Simulation summary

α-cristobalite SiO2(101) with 4.9 Q³ silanols/nm², O atom (in C6H18N3O3Sn; bonded to O and C; accepting an H bond from O) of the adsorbed product of the step O-Sn(NMe2)3* + O3 → O-Sn(NMe2)2(NMeCH2-OOOH)* (earlier: Sn(NMe2)4 binds at O-H and loses NMe2 as HNMe2), at a coverage of 0.61/nm² by r²SCAN+rVV10 (remark: the product may have lower forms) -> interatomic distance between bonded O atoms 1.45 Å, bond distance R(O–C) 1.46 Å, r(H···A) as hydrogen-bond acceptor from O–H 2.13 Å, Δz above the uppermost heavy atom of the adsorbate-free surface 1.6 Å
bixbyite indium(III) oxide, Hf_{In}–O_{i} complex, charge state +1, C1 symmetry by r2SCAN -> bond length r(O–O) in the defect center 1.478 Å, total spin magnetic moment 0 Bohr magnetons
4H-SiC(0001) surface functionalized with one OH at each top-layer Si site, O atom (bonded to O and Si of the surface) of reacted atomic O (turned into HO2 (with OH from the slab, on Si)), at a coverage of 1.02/nm² by r²SCAN+rVV10 (remark: an idealized termination; other products may be lower) -> O–O_surf bond length 1.45 Å, O–Si(surf) bond length 1.68 Å, Δz above the uppermost heavy atom of the adsorbate-free surface 0.0 Å
InGaZnO4 (space group P2/m), Sn on In's site next to interstitial O, Ga and Zn ordered in rows, charge +1, C1 symmetry by r2SCAN (remark: the structure may be metastable in r2SCAN) -> bond length r(O–O) in the defect center 1.441 Å, total spin magnetic moment 0 Bohr magnetons